- nitrogen on the oxygen site near the interface of a-HfO₂ on a-InGaZn₄O₇, 0.5 Å into the amorphous InGaZn4O7 from interface 1: TASK (remark: one site in one model; a metastable level in HSE06; the glass itself may hold the carrier; the same calculation in HSE06 missed its lab check) ε(+1/0) − E_VBM, a-InGaZn₄O₇ 0.60 eV, ε(0/-1) − E_VBM, a-InGaZn₄O₇ 0.87 eV
- V_O + 2 H near the a-Al₂O₃/a-InGaZn₄O₇ interface, 0.7 Å into the amorphous Al2O3 from interface 1: HISS (remark: one site in one model; one charge is only metastable; the passivant doesn't stay bonded at the defect; includes a wider rearrangement of the stack; the same calculation in HSE06 missed its lab check) ε(+4/+3) − E_VBM, a-InGaZn₄O₇ 4.99 eV